{"formula": "PdWP2", "sg": "P63/mmc", "case": "Bi substituting for P, 1 in 16", "xc": "optB88-vdW", "remark": "doubtful: it includes the strain energy of another functional's geometry", "substitution energy E_sub [eV]": 2.33}
{"formula": "Rb2KOCl", "sg": "Cmcm", "case": "(110) surface, 15.8 Å film", "xc": "HSE12s", "ionization energy [eV]": 2.76}
{"formula": "BaMgAl3", "sg": "I-4m2, no. 119", "xc": "DFT-HSE06", "electronic DOS in a window of about ±0.4 eV centered on the Fermi energy [states/eV per atom]": 0.291}
{"formula": "Nb2CrMo3", "sg": "R-3m, no. 166", "xc": "OFR2", "calculated bandgap [eV]": 0.00}
{"formula": "NbIr", "case": "(001) film, about 10 Å thick, with Ta for the outermost Nb", "xc": "DFT-PBEsol", "electronic DOS in a window of about ±0.2 eV centered on the Fermi energy [states/eV per atom]": 0.808}
{"formula": "cubic aluminum arsenide", "case": "(110) facet, 8.0 Å thin film", "xc": "PBEsol+D3(BJ)", "remark": "doubtful: it includes the strain energy of another functional's geometry", "surface energy [J/m^2]": 1.06}
{"formula": "Au4Ag5", "sg": "I4/mmm, no. 139", "case": "(110) facet, 18.3 Å thin film", "xc": "TASK", "electron work function [eV]": 4.22}
{"formula": "Cd3Zn2Se2Te3", "sg": "Imm2", "xc": "optB88-vdW", "CBM effective mass [m0]": 0.06}